Computed values

Formula; Space group; Case; Method; Remark; Result
trigonal SrBiTaO6; P-31c, No. 163; (10-12) surface plane, top layer 2 O, then O, from the bulk band edges; r²SCAN; -; ionization energy 7.61 eV
Cr5Si3; I4/mcm; neutral Si vacancy, site 4a at 0 0 0.25, Si-rich; r²SCAN; -; E_f 0.96 eV
orthorhombic GeAsS; Pnna, No. 52; bromine substitutional on sulfur; DD-RSH-CAM; further charges may be stable; "(+1/−1) transition level above the valence band 1.92 eV; (+1/−1) transition level below the conduction band 0.90 eV"
tetragonal MgIn2SnAs4; I-42m, No. 121; (101) surface plane, top layer a half-occupied layer of Mg, then As, from the bulk band edges; HSE06; -; ionization energy 5.14 eV
strontianite (strontium carbonate); -; interstitial copper atom; HSE06; -; "(+2/+1) double donor level above the valence band 1.00 eV; (+2/+1) double donor level below the conduction band 5.44 eV; (+1/−1) transition level above the valence band 5.10 eV; (+1/−1) transition level below the conduction band 1.35 eV"
monoclinic SrSiN2; P2_1/c, No. 14; -; r2SCAN with HSE06 band edges; -; "p-type doping limit above the VBM 0.06 eV; depth of the n-type pinning level below EC 0.45 eV"
rhombohedral SrGa2Sb2O7; R32, No. 155; (01-12) surface plane, top layer a half-occupied layer of O, then Sb; r²SCAN; -; "filled surface-state level above Ev 0.48 eV; isotropic surface stress f (tensile positive) 0.9 N/m"
monoclinic InTa(PO4)2(SO4); Cc, No. 9; indium interstitial, in the growth that favours it most; r2SCAN with HSE06 band edges; further charges may be stable; energy of defect formation with the Fermi level at the gap centre 1.24 eV
zinc-blende gallium monophosphide; -; phosphorus monovacancy paired with a nitrogen substitutional on phosphorus; r²SCAN; N_P–v_P can rearrange into a lower defect; "(+3/+1) transition level above the valence band -0.09 eV; (+1/−1) transition level above the valence band 0.82 eV"
orthorhombic Sr2ScAlSe5; Cmc2_1, No. 36; (100) surface plane, top layer a half-occupied layer of Sr2ScAlSe5, then Sr2ScAlSe5; r2SCAN+rVV10; -; "Sr surface-atom displacement along the outward normal, referenced to the slab center -0.17 Å; Al surface-atom displacement along the outward normal, referenced to the slab center -0.36 Å; Sc surface-atom displacement along the outward normal, referenced to the slab center -0.53 Å"
trigonal Ti2TaS6; P-31m, No. 162; -; r2SCAN+rVV10; -; "exfoliation energy per unit area 22.2 meV/Å²; E_exfoliation 74 meV per atom; density of states D(EF) of the free-standing layer 0.42 per eV per atom; monolayer work function 5.53 eV; monolayer thickness between outermost atomic centers 2.90 Å"
CdI2-type titanium(II) chloride; -; (11-22) surface plane, top layer a half-occupied layer of Cl, then Ti, 2 Cl and Ti; r2SCAN+U+rVV10; -; Cl surface-atom displacement along the outward normal, referenced to the slab center 0.03 Å